{"compound": "diamond cubic Si", "space_group": "Fd-3m", "system": "Au on Si's site next to interstitial C, charge 0, spin 3/2, about Cs symmetry, nucleus: Si with 3 Si at 2.38 to 2.39 Å and 1 Au at 2.53 Å, 5.66 Å from the atom with the most spin", "method": "DD-PBE0 on HSE06 geometries", "remark": "a state with opposed spins is lower; the ground state is unsure; rough, as it's sensitive to the k-mesh; the isotropic part lacks core polarization", "A_iso(²⁹Si) [MHz]": -11.0, "²⁹Si dipolar hyperfine coupling T (A∥ = a_iso + 2T) [MHz]": -2.17}